Simulation summary

Within DFT (PBEsol), orthorhombic ZnAu₂GeS₄ (Pmn2₁) is found to have a formation energy from the elements of -0.25 eV/atom. rhombohedral Co₂Np (R3̄m) was studied in SCAN+rVV10 (remark: doubtful), where its density of states N(E) averaged over approximately EF ± 0.4 eV equals 1.904 states/eV per atom, its spin polarisation of the electronic states near the Fermi level equals 0.62 % and its maximum local spin moment equals 2.362 μB. When Co2Np (Laves phase, Fd-3m) is measured, the ordered moment is 0.5 μB (polycrystal, for Np, 5 K, field-induced ferromagnetic state above 25 kOe, neutron diffraction). Mg2Al2Se3Te2 (P-3m1) was studied in r2SCAN meta-GGA, where its computed band gap Eg equals 2.27 eV. MnSeSN3Cl2 (P-1) was studied in r²SCANh, where its magnetization M equals 0.25 μB per atom. In5GaAs4Sb2 (P3m1) was studied in PET-OMAD-S (machine-learned potential), where its bulk elastic modulus equals 49 GPa. monoclinic Al₂GaIn₃As₆ (Cm) (ε_biax = +2.4% in the (001) plane) was studied in r2SCAN meta-GGA, where its lowest photon energy hν with α ≥ 10 μm⁻¹ equals 1.972 eV, its reflectance at 589 nm equals 37.01 %, its n(589 nm) equals 3.994, its k at 589 nm equals 0.651, its n(193 nm) equals 1.217 and its k at 193 nm equals 2.575. cubic ScKFr₂Cl₆ (Fm3̄m) (same cell size and shape as Fr₂KAlCl₆) was studied in AK13, where its lowest photon energy hν with α ≥ 10 μm⁻¹ equals 5.052 eV, its reflectance at 589 nm equals 5.965 %, its n(589 nm) equals 1.646, its k at 589 nm equals 0.000, its n(193 nm) equals 1.255 and its k at 193 nm equals 0.672. trigonal MoVCrN₃ (P3m1) (same cell size and shape as CrVZrN₃) was studied in r2SCAN meta-GGA, where its density of states N(E) averaged over approximately EF ± 0.2 eV equals 0.702 states/eV per atom, its spin polarisation of the electronic states near the Fermi level equals 4.99 % and its maximum local spin moment equals 2.403 μB. tetragonal CoLaGe (P4/nmm) (ε_biax = -1.5% in the (001) plane) was studied in PBEsol+DMFT, where its computed band gap Eg equals 0.00 eV. Within r2SCAN meta-GGA, LaPt2Ga2 (P4/nmm) is found to have an average volume per atom of 19.5 Å3/atom. monoclinic Zn₃Sb₂ (C2/m) was studied in r2SCAN meta-GGA, where its density of states N(E) averaged over approximately EF ± 0.2 eV equals 0.026 states/eV per atom. Within AM05, SrCu2O2 (I41/amd) (-1% biaxial strain in the (001) plane) is found to have a computed Eg^dir of 1.768 eV. As measured, SrCu2O2 (I41/amd) has a band gap of 3.2 eV (p-type). Within TPSSh, tetragonal SnGa₂CdAs₄ (I4̄2m) is found to have a computed band gap Eg of 0.42 eV. Within DFT (PBEsol), orthorhombic Ni₃Cr (Pmmm) is found to have a Fermi velocity averaged over the Fermi surface of 2.432 10⁵ m/s, a spin polarisation of the electronic states near the Fermi level of 4.38 % and a maximum local spin moment of 0.184 μB. trigonal Zn₂Ag₂Pb₃P₄ (P3̄m1) was studied in PET-OMat-S (machine-learned potential), where its bulk elastic modulus equals 59 GPa. Within DFT (PBEsol), rhombohedral InKCl₃ (R3̄) is found to have a second-order elastic constant C13 of 14.01 GPa, a second-order elastic constant C33 of 20.51 GPa, a second-order elastic constant C44 of 6.60 GPa, a Poisson's ratio (Voigt–Reuss–Hill average) of 0.363, a polycrystalline longitudinal sound velocity of 3.067 km s⁻¹ and a S-wave velocity of the polycrystalline material of 1.423 km s⁻¹. Within MACE-MPA-0 (machine-learned potential), tetragonal AgAuLa (I4mm) is found to have a formation energy from the elements of -0.54 eV/atom. Within r2SCAN meta-GGA, monoclinic Al₃InAs₄ (P2/c) (remark: doubtful: it includes the strain energy of another functional's geometry) is found to have a formation energy from the elements of -0.22 eV/atom. Within DFT (PBEsol), tetragonal C₄H₁₂Cl₂CoN₂₀ (P4nc) (at 4 gigapascals) is found to have a minimum optical phonon frequency ω_min at the Γ point (imaginary modes negative) of 70.29 cm⁻¹. trigonal Sn₄In₂CuAu (P3m1) was studied in PET-MAD-S 1.6 (machine-learned potential), where its bulk elastic modulus equals 60 GPa. LaZr2Pb (Cmcm) was studied in r2SCAN meta-GGA, where its formation energy from the elements equals -0.44 eV/atom. Within r2SCAN meta-GGA, Zn8Se3Te5 (P3m1) is found to have a formation energy from the elements of -0.64 eV/atom. cubic TaAlCa₂O₆ (Fm3̄m) was studied in DFT (PBEsol), where its n(193 nm) equals 2.199, its k at 193 nm equals 1.064, its n∞ (orientational average) equals 2.105 and its birefringence (ne − no) equals 0.000. tetragonal Ga₃HgIr₄ (P4/mmm) was studied in vdW-DF-cx, where its average volume per atom equals 14.7 Å3/atom.